DFT results

amorphous SiO₂ with Si-bound CH₃ groups at an areal density of 4.1 nm⁻², reaction Hf(MeCp)2Me(OMe) → Hf(MeCp)2(OMe)* + Me* (opening one of the surface's Si-O bonds; Hf(MeCp)2Me(OMe) = methoxo(methyl)bis(methylcyclopentadienyl)hafnium), 1.45 nm² cell, gas at 10 Pa by transition-state theory on ωB97M-V//r2SCAN+rVV10 (remark: r2SCAN+rVV10 missed its lab check on sticking probabilities; a lower path may exist; may include the release of crowding strain; one patch of a glass that a learned potential made; the slab may have a lower form) -> Arrhenius activation energy referenced to the adsorbed state at 250 °C 1.99 eV, log10 of the rate constant from the adsorbed state in s⁻¹ at 250 °C -8.6, log10 of the rate constant of the reverse reaction in s⁻¹ at 250 °C -10.1, log10 of the probability of reaction per gas-surface collision at 250 °C -20.0
amorphous Si3N4 with 4.3 NH2 and 4.3 NH per nm², reaction N-H* + HfCp(NMe2)3 → N-Hf(C5H5)(NMe2)2* + HNMe2 (HfCp(NMe2)3 = (cyclopentadienyl)tris(dimethylamido)hafnium) at a full inhibitor layer of hexafluoroacetylacetone (enol) (bound by Hhfac + NH2* → C5HO2F6* + NH3; 1.7 per nm²), less one molecule per cell,, 1.16 nm² cell, gas at 10 Pa by transition-state theory on rev-vdW-DF2//r2SCAN+rVV10 (remark: not checked against measurements; its edge-sharing tetrahedra may be unusually reactive; one patch of a glass that a learned potential made; the slab has a lower form; with estimated vibrations) -> Arrhenius activation energy referenced to the adsorbed state at 250 °C 0.63 eV, log10 of the rate constant from the adsorbed state in s⁻¹ at 250 °C 5.1, log10 of the rate constant of the reverse reaction in s⁻¹ at 250 °C 10.0, log10 of the probability of reaction per gas-surface collision at 250 °C -5.8